Calculated properties

According to PBEsol, InGaS2 (Pmn21) has a mean electron effective mass of 0.26 electron masses.
According to LDA, InGaAl3Sb5 (Imm2) has a mean electron effective mass of 0.04 electron masses.
According to LAK, CaSiO2S (P4mm) has a mean electron effective mass of 0.34 electron masses.
At the HLE17 level, RbCu3Se2 (P-3m1) shows a mean electron effective mass of 0.58 electron masses.
At the optB88-vdW level, Sr2PtH4 (I4/mmm) shows a mean electron effective mass of 0.39 electron masses.
At the r²SCAN+D3(BJ)-ATM level, Hf4PtS6Se4 (P3m1) shows a mean electron effective mass of 0.61 electron masses.
According to PBEsol, Be2Zn4S2TeSe3 (C2) has a mean electron effective mass of 0.17 electron masses.
According to mTASK, AgInRuH6 (P312) has a mean electron effective mass of 0.55 electron masses.
According to rVV10, BiSbSSe2 (Cm) (remark: doubtful: the gap is so narrow that the bands may be inverted) has a mean electron effective mass of 0.18 electron masses.
According to r2SCAN, Ga2Al5InN8 (Pm) has a mean electron effective mass of 0.26 electron masses.
According to HSE06, InAl4N5 (I-4m2) has a mean electron effective mass of 0.31 electron masses.
At the r2SCAN level, MgZn4S5 (R-3m) shows a mean electron effective mass of 0.24 electron masses.